Calculated properties

1. Ba2VS4 in No. 139, substitutional niobium on the vanadium site, substitution level 1/5: DFT (PBEsol) near-Fermi-level density of states (DOS, window half-width ≈ 0.4 eV) 0.322 states/eV per atom, near-E_F spin polarization 62.02 %, total magnetic moment per cell 4.034 μB, largest on-site spin moment 0.848 μB
2. Ga13C2 in No. 166: optB88-vdW near-Fermi-level density of states (DOS, window half-width ≈ 0.4 eV) 0.291 states/eV per atom